crystal; case; functional; remark; result
H-covered Si(001)-2×1; "reaction AsH3(g) + H* → AsH2* + H2(g) (exchange with a surface group; the two bonds swap partners) at a surface Si atom, 2.36 nm² cell"; r2SCAN+rVV10; -; "ZPE correction to the activation barrier, relative to the adsorbed state -0.08 eV; ΔZPE of the transition state relative to the separated reactants -0.05 eV; change in zero-point energy on adsorption, before reaction 0.04 eV; zero-point energy correction to the reaction energy from the separated reactants to the separated products -0.09 eV"
F-covered Rh(111) (4.0 F atoms per nm² on the terrace); etch step *RhF3 + *F → RhF4(g) (the Rh is an adatom, and takes F from the terrace), periodic surface cell, 0.99 nm² in area; r2SCAN+rVV10; r2SCAN+rVV10's magnetism here may be an artefact; ΔZPE‡ -0.01 eV
clean monoclinic ZrO2(-111); "reaction HfCl3* → HfCl2* + Cl* (further dissociation; following HfCl4 → HfCl3* + Cl*; the grafted Hf is bonded to two O of the surface), slab model with a 1.33 nm² lateral cell"; r2SCAN+rVV10; -; "zero-point energy difference between transition state and initial state -0.01 eV; difference in zero-point energy between products and reactants (products minus reactants) 0.00 eV"
α-cristobalite SiO2(101) with 4.9 single silanols per nm²; "reaction O-Hf(OEt)3* → O-Hf(OH)(OEt)2* + CH2=CH2 (alkene elimination; following O-H* + Hf(OEt)4 → O-Hf(OEt)3* + EtOH; the grafted Hf is bonded to one O and one OH of the surface), 1.63 nm² cell"; r2SCAN+rVV10; -; "zero-point correction to the activation barrier (from an intermediate) -0.22 eV; difference in zero-point energy between the separated products and the reactant state (products minus reactant) -0.16 eV"
Cl/Ge(110); "reaction SiH4(g) + Cl* → H* + SiH3Cl(g) (exchange with a surface group; the two bonds swap partners) at a surface Ge atom, slab model with a 1.36 nm² lateral cell"; r2SCAN+rVV10; includes the strain of a crowded layer; "ZPE correction to the activation barrier, relative to the adsorbed state 0.01 eV; ΔZPE of the transition state relative to the separated reactants 0.03 eV; change in zero-point energy on adsorption, before reaction 0.02 eV; zero-point energy correction to the reaction energy from the separated reactants to the separated products 0.03 eV"
β-Si3N4(0001) slab covered with 6.0 F/nm² and 6.0 NH/nm²; etch step (*N)2(*NH)SiF + HF(g) + HF(g) → (*N)2SiF2···*NH2 + HF(g) (HF adding across the Si-N back bond (to *NH), with a second HF as the proton's relay), simulation box with 1.50 nm² in-plane area; r2SCAN+rVV10; -; "zero-point energy correction to the barrier relative to the adsorbed reactant 0.01 eV; ZPE(TS) − ZPE(separated reactants) 0.16 eV; zero-point energy correction to the co-adsorption energy of the two reactant molecules 0.14 eV; zero-point energy correction to the reaction energy from separated reactants to separated products 0.16 eV"
Ru(0001) with 4.0 F per nm² on its terrace; etch step *RuO2F + *F → RuO2F2(g) (the Ru is an adatom, and takes F from the terrace), 1.01 nm² cell; r2SCAN+rVV10; a structure isn't fully relaxed; ΔZPE‡ -0.01 eV
clean 2×1 two-atomic-layer Ge film on Si(001); reaction AsH3(g) → AsH2* + H* (dissociative adsorption) at the two atoms of one dimer (bare Ge and bare Ge), slab model with a 2.36 nm² lateral cell; r2SCAN+rVV10; -; "ZPE correction to the activation barrier, relative to the adsorbed state -0.09 eV; ΔZPE of the transition state relative to the separated reactants -0.03 eV; change in zero-point energy on adsorption, before reaction 0.06 eV; zero-point energy correction to the reaction energy from the separated reactants to the product 0.04 eV"
GaN(10-10) surface passivated with one fluorine atom on every top-layer gallium and one hydrogen atom on every top-layer nitrogen; etch step *NH + HF(g) → F (on 1 Ga) + *NH-H (HF splitting its H-F bond), simulation box with 0.99 nm² in-plane area; r2SCAN+rVV10; -; "zero-point energy correction to the barrier relative to the adsorbed reactant -0.10 eV; ZPE(TS) − ZPE(separated reactants) -0.01 eV; change in zero-point energy upon adsorption, before reaction 0.08 eV; ZPE correction to the reaction energy (separated reactants → product) 0.12 eV"
H-covered 4H-SiC(0001) with bilayer steps, apart from the reacting sites; "reaction SiF4(g) → SiF3* + F* (dissociative adsorption; SiF3 goes to the C atom and F to the Si atom) at an atom of a step's edge and a top atom bonded to it (bare C and bare Si), slab model with a 2.62 nm² lateral cell"; r2SCAN+rVV10; -; "ZPE correction to the activation barrier, relative to the adsorbed state 0.00 eV; ΔZPE of the transition state relative to the separated reactants 0.02 eV; change in zero-point energy on adsorption, before reaction 0.02 eV; zero-point energy correction to the reaction energy from the separated reactants to the product 0.06 eV"
hydroxylated (0001) surface of α-Al2O3 with a bridging OH density of 15.3 nm⁻²; reaction O-H* + Ta(NMe2)5 → O-Ta(NMe2)4* + HNMe2 (first ligand exchange), slab model with a 1.37 nm² lateral cell; r2SCAN+rVV10; -; "ZPE correction to the activation barrier, relative to the adsorbed state -0.15 eV; ΔZPE of the transition state relative to the separated reactants -0.15 eV; change in zero-point energy on adsorption, before reaction 0.00 eV"
Ge(001)-(2×1):H surface, apart from the reacting sites; "reaction Si2H6(g) → SiH3* + SiH3* (dissociative adsorption; SiH3 goes to the Ge atom and SiH3 to the Sn atom) at the two atoms of one dimer (bare Ge and bare Sn), slab model with a 2.56 nm² lateral cell"; r2SCAN+rVV10; -; "ZPE correction to the activation barrier, relative to the adsorbed state 0.02 eV; ΔZPE of the transition state relative to the separated reactants 0.04 eV; change in zero-point energy on adsorption, before reaction 0.02 eV; zero-point energy correction to the reaction energy from the separated reactants to the product 0.03 eV"